NbO2 (I41/a), V substituting for Nb, 1 in 8 / DFT-PBE / lattice constant a: 9.693 Å / lattice constant c: 6.031 Å / mean distance from the doped site to its 6 nearest neighbours: 2.064 Å / change in volume per atom: -0.607 %
InFe3O6 (R3), Hg substituting for In, 1 in 4 / DFT-PBEsol / lattice constant a: 5.124 Å / lattice constant c: 13.79 Å / mean distance from the doped site to its 6 nearest neighbours: 2.403 Å / change in volume per atom: 0.094 %